DFT results

According to HSE06 hybrid DFT, an O vacancy with added NH near the a-HfO2/a-InGaZn4O7 interface (0.2 Å from interface 1 on the amorphous HfO2 side) (remark: one site in one model; the defect moves or rebonds away from this site; a lower structure may be missing; the passivant doesn't stay bonded at the defect; includes a wider rearrangement of the stack; not checked against measurements) has an E_bind relative to a free NH radical (EF = EV + Eg/2 in amorphous InGaZn4O7, positive if exothermic) of 2.01 eV.